With HSE06, we obtain for tetragonal CdZnGeSe4 in I-4 (-4.5% biaxial strain in the (001) plane, other dimensions held) a theoretical smallest direct gap of 1.992 eV, an energy relative to the unstrained cell of 37.75 meV/atom and a mean in-plane stress, positive in tension of -5.766 GPa.

With r2SCAN, we obtain for orthorhombic barium indate (+0.5% biaxial strain in the (001) plane) (remark: doubtful) a hole mass (harmonic mean over directions) of 0.727 m_e.

With PET-OMAD-S+D3(BJ) (machine-learned potential), we obtain for tetragonal LiCd2InSe4 in I-42m a bulk modulus of 45 GPa.

With MS-PBEl, we obtain for tetragonal ZrNbPt12Sb2 in I4/mmm (remark: doubtful: it includes the strain energy of another functional's geometry) a formation energy of -0.51 eV/atom.

With PBEsol, we obtain for tetragonal MnRu2PtNi4 in P4/mmm (on the lattice of MnFe2PtNi4) a magnetic moment of 0.20 μB/atom.

With PBEsol, we obtain for orthorhombic Lu2SSe2 in Immm a volume of 25.1 Å³/atom.

With PET-MAD-S 1.6 (machine-learned potential), we obtain for orthorhombic Ti2Pt3 in Immm a lowest optical phonon at the zone centre (negative if imaginary) of 68.42 cm⁻¹.

With PBEsol, we obtain for monoclinic ZrRu3Ge2Si2 in Pm a formation energy of -0.38 eV/atom.

Calculations on rhombohedral Pb2La2ZnW2O12 in R-3 with OFR2 yield a theoretical smallest direct gap of 2.932 eV.

With r2SCAN, we obtain for TiCoIrAg in P4222 (remark: doubtful) a density of states within about 0.4 eV of the Fermi level of 0.644 states/eV per atom, a spin polarisation near the Fermi level of -38.71 % and a largest spin moment on one atom of 1.674 μB.

Calculations on tetragonal PuSe2 (plutonium diselenide) in P4/nmm (+0.5% biaxial strain in the (001) plane) with MACE-MPA-0 (machine-learned potential) yield an energy relative to the unstrained cell of 0.539 meV/atom and a mean in-plane stress, positive in tension of 0.740 GPa.

Calculations on CdPbSeTe in P4/nmm with PBEsol yield a volume of 28.4 Å³/atom.

Calculations on IrRhGe4 in P4/mmm (on the lattice of IrRhSn4) with BLYP yield a density of states within about 0.2 eV of the Fermi level of 0.639 states/eV per atom.

With PET-OMAD-S (machine-learned potential), we obtain for tetragonal Pd5PbP in P4/mmm an elastic constant C44 of 40.13 GPa, a Poisson's ratio (Hill average) of 0.366, a longitudinal speed of sound in a polycrystal of 4.347 km/s, a transverse speed of sound in a polycrystal of 1.997 km/s and an elastic Debye temperature of 267.4 K.

Calculations on Li2AgAsI6 in R-3 with HSE06 (remark: doubtful) yield an electron effective mass of 1.22 m_e.

Calculations on rhombohedral Cd7ZnSeTe7 in R3m (+2% biaxial strain in the (0001) plane) with r2SCAN yield a lattice constant a of 4.650 Å, a lattice constant c of 88.18 Å, a density of 5.504 g/cm³, a mean distance to the nearest neighbour of 2.786 Å, a shortest distance from Zn to its first shell of neighbours of 2.652 Å and a longest distance from Zn to its first shell of neighbours of 2.782 Å.